DFT results

Q: What does HSE give for the (100) surface of AuTlS2 (space group P4/mbm) (7.4 Å film)?
A: The electron affinity is 4.6 eV.

Task: estimate the r²SCAN result for the (010) surface of Pt5NiGe4 (space group Amm2) (5.2 Å film).
Answer: surface energy 1.3 J/m²

Task: estimate the GGA-PBEsol result for ordered ZnAl₁.₅Ga₀.₅Se₂S₂ (space group No. 16).
Answer: K_0 52 GPa

Task: estimate the GGA-PBEsol result for TlNa₄I₅ (space group No. 71).
Answer: E_form -1.3 eV/atom